First-principles data

Within LAK on r2SCAN geometries, an In atom (neighbours O at 2.06, 2.07, 2.08 and 2.10 Å; nearest metal Zn at 3.01 Å; 3.78 Å from the defect) at an O vacancy holding one H (charge 0; as H on metal; the missing O was bonded to 1 Ga and 3 Zn; nearest metals Ga at 1.6 Å, Zn at 1.8 Å, Zn at 2.2 Å, Zn at 3.7 Å and Zn at 3.8 Å) in a-InGaZnO$_{4}$ at a low density of 4.75 g/cm³ (remark: a learned potential made the glass; this form is never the stable one in HSE06) is found to have a N$_{s}$↑ − N$_{s}$↓ in the atom's PAW sphere of 0.006 electrons, a p contribution to the atom's net spin in its projector augmented-wave (PAW) sphere of 0.004 electrons and a d-projected spin population within the atomic PAW sphere of 0.000 electrons.